First-principles data

formula, symmetry, theory, bulk modulus [GPa]
La3InSn3, C2/m, r²SCAN, 57